Calculated properties

Calculations on the (010) surface of Sc6Te3SeS2 (space group C2/m) (5.8 Å film) with HSE06 yield a D(E) averaged from about 0.2 eV below to about 0.2 eV above E_F of 0.481 states/eV per atom.
Calculations on a (10-11)-oriented film of IrPd2Sn4 (about 11 Å thick (on the ordered crystal's own axes), with Ge for the outermost Sn) with PBEsol yield a D(E) averaged from about 0.2 eV below to about 0.2 eV above E_F of 0.399 states/eV per atom.
With HSE06, we obtain for CaNiRhSi2 (100) (space group I-4m2) (7.9 Å film) a D(E) averaged from about 0.2 eV below to about 0.2 eV above E_F of 0.507 states/eV per atom.
Calculations on N3Ti2Zr2 (space group C2/m) with PBEsol yield a D(E) averaged from about 0.2 eV below to about 0.2 eV above E_F of 0.471 states/eV per atom.